crystal & space group & case & method & remark & result \\
\hline
zinc monoselenide (ZnSe) & - & silver at the zinc position, total spin moment of 1 μB in the 0 charge state and 0 μB in the -1 charge state & HSE06 & such energies were too low in their lab check & vertical transition energy for radiative electron capture, initial charge state 0 1.86 eV; vertical excitation energy from the defect level to the CBM, initial charge state -1 2.18 eV; vertical photoluminescence energy for hole capture at charge -1 0.24 eV; optical ionization energy (vertical) for hole detrapping from charge 0 0.56 eV \\
α-quartz SiO2 & P3221 & Zr on Si's site next to interstitial O, net spin 1 μB at charge -1 and 0 μB at charge -2, in a metastable form at charge -1 & HSE06 & such energies were too low in their lab check & vertical transition energy for radiative electron capture, initial charge state -1 1.63 eV; vertical excitation energy from the defect level to the CBM, initial charge state -2 5.43 eV; vertical photoluminescence energy for hole capture at charge -2 2.39 eV; optical ionization energy (vertical) for hole detrapping from charge -1 6.19 eV \\
monoclinic hafnium(IV) oxide & P21/c & complex formed by silicon at the hafnium position and niobium at the hafnium position, total spin moment of 1 μB in the +2 charge state and 0 μB in the +1 charge state & DD-r²SCAN & the same atoms are lower as another defect; such values missed their lab check & vertical transition energy for radiative electron capture, initial charge state +2 4.14 eV \\
baddeleyite (zirconium(IV) oxide) & - & gallium at the zirconium position, overall spin moment 2 μB when the defect charge is +1, 1 μB when it is 0, metastable arrangement when it is 0 & r2SCAN & the same atoms are lower as another defect; such energies were too low in their lab check & vertical transition energy for radiative electron capture, initial charge state +1 3.12 eV \\
wurtzite AlN & P63mc & Re on Al's site, net spin 0 μB at charge 0 and 1 μB at charge -1, in a metastable form at charge -1 & r2SCAN & such energies were too low in their lab check & vertical transition energy for radiative electron capture, initial charge state 0 0.18 eV; vertical excitation energy from the defect level to the CBM, initial charge state -1 1.60 eV; vertical photoluminescence energy for hole capture at charge -1 3.31 eV; optical ionization energy (vertical) for hole detrapping from charge 0 4.72 eV \\
wurtzite GaN & P63mc & P on N's site next to a vacancy of N, net spin 0 μB at charge +3 and 1 μB at charge +2 & HSE06 & one charge is never the lowest (negative U); such energies were too low in their lab check & vertical transition energy for radiative electron capture, initial charge state +3 1.79 eV; optical ionization energy (vertical) for hole detrapping from charge +3 1.42 eV \\
MgO & Fm-3m & interstitial O, net spin 1 μB at charge +1 and 0 μB at charge 0 & HISS & such values missed their lab check & vertical transition energy for radiative electron capture, initial charge state +1 5.07 eV; optical ionization energy (vertical) for hole detrapping from charge +1 2.74 eV \\
elemental silicon (Si) & - & complex formed by interstitial silicon and an antimony substitutional, total spin moment of 1 μB in the +2 charge state and 0 μB in the +1 charge state & HSE06 & it has rearranged away from the named sites; the pair isn't bound at some charges; such energies were too low in their lab check & vertical transition energy for radiative electron capture, initial charge state +2 0.67 eV; vertical excitation energy from the defect level to the CBM, initial charge state +1 1.05 eV; vertical photoluminescence energy for hole capture at charge +1 0.09 eV; optical ionization energy (vertical) for hole detrapping from charge +2 0.47 eV \\
bixbyite diindium trioxide & - & complex formed by an indium-site vacancy and tin at the indium position, In sites with 6 O ligands, mean bond length 2.18 Å, and 6 O ligands, mean bond length 2.19 Å, net spin moment 2 μB when the charge is +2 and 1 μB when it is +1 & HSE06 & such energies were too low in their lab check & vertical transition energy for radiative electron capture, initial charge state +2 0.93 eV \\
indium gallium zinc oxide (InGaZnO4) & P2/m & complex formed by a gallium-site vacancy and antisite zinc on the gallium sublattice, cation-ordered structure, total magnetic moment 2 μB for q = 0 and 1 μB for q = -1 & HISS & such values missed their lab check & vertical transition energy for radiative electron capture, initial charge state 0 0.09 eV; vertical excitation energy from the defect level to the CBM, initial charge state -1 3.72 eV; vertical photoluminescence energy for hole capture at charge -1 0.32 eV; optical ionization energy (vertical) for hole detrapping from charge 0 3.95 eV \\
β-gallium sesquioxide & C2/m & complex formed by a gallium-site vacancy and hafnium at the gallium position, 4-fold O-coordinated Ga site (mean distance 1.84 Å) and 4-fold O-coordinated Ga site (mean distance 1.84 Å), total magnetic moment 1 μB for q = -1 and 0 μB for q = -2, metastable configuration for q = -1 & DD-r²SCAN & it has rearranged away from the named sites; one charge is never the lowest (negative U); such values missed their lab check & vertical transition energy for radiative electron capture, initial charge state -1 1.79 eV; vertical excitation energy from the defect level to the CBM, initial charge state -2 4.61 eV \\
HfZrO4 & Pc & Ag on Hf's site, net spin 1 μB at charge 0 and 0 μB at charge -1 & HSE06 & the host also self-traps holes; such energies were too low in their lab check & vertical photoluminescence energy for hole capture at charge -1 0.22 eV; optical ionization energy (vertical) for hole detrapping from charge 0 2.51 eV \\
tetragonal strontium titanium trioxide & - & nickel at the titanium position, total spin moment of 1 μB in the -1 charge state and 2 μB in the -2 charge state & HSE06 & one charge is never the lowest (negative U); a lower electronic state was found; depends on the cell's size; may include a distortion of the host itself; such energies were too low in their lab check & vertical transition energy for radiative electron capture, initial charge state -1 1.20 eV; optical ionization energy (vertical) for hole detrapping from charge -1 2.15 eV \\
rutile tin(IV) oxide & P42/mnm & technetium at the tin position, total spin moment of 1 μB in the +2 charge state and 2 μB in the +1 charge state & HSE06 & such energies were too low in their lab check & vertical transition energy for radiative electron capture, initial charge state +2 1.23 eV; vertical excitation energy from the defect level to the CBM, initial charge state +1 2.79 eV; vertical photoluminescence energy for hole capture at charge +1 0.08 eV; optical ionization energy (vertical) for hole detrapping from charge +2 1.63 eV \\
β-trisilicon tetranitride & - & complex formed by phosphorus at the silicon position and germanium at the silicon position, overall spin moment 1 μB when the defect charge is 0, 0 μB when it is -1, metastable arrangement when it is -1 & HISS & one charge is never the lowest (negative U); such values missed their lab check & vertical transition energy for radiative electron capture, initial charge state 0 0.25 eV; vertical excitation energy from the defect level to the CBM, initial charge state -1 3.39 eV; vertical photoluminescence energy for hole capture at charge -1 3.23 eV; optical ionization energy (vertical) for hole detrapping from charge 0 6.38 eV \\
α-aluminum(III) oxide & R-3c & mercury at the aluminum position, total spin moment of 2 μB in the +1 charge state and 1 μB in the 0 charge state & HSE06 & such energies were too low in their lab check & vertical transition energy for radiative electron capture, initial charge state +1 5.48 eV; vertical excitation energy from the defect level to the CBM, initial charge state 0 7.49 eV; vertical photoluminescence energy for hole capture at charge 0 0.63 eV; optical ionization energy (vertical) for hole detrapping from charge +1 2.63 eV \\